| Formula | Space group | Functional | Calculated band-gap energy [eV] |
|---|---|---|---|
| ZrPt3S8 | P-3m1 | DD-PBE0 | 1.2 |
| NaKInGaF6 | F-43m, no. 216 | M06-SX | 5.4 |